Crystal; Symmetry; System; Method; Average nearest-neighbor distance ⟨d_NN⟩ [Å]; Minimum distance from C to its nearest neighbors [Å]; Maximum distance from C to its first-shell neighbors [Å]
tetragonal SrC2; I4/mmm; -4.5% biaxial strain in the (001) plane, other dimensions held; HSE06; 1.757; 1.249; 1.249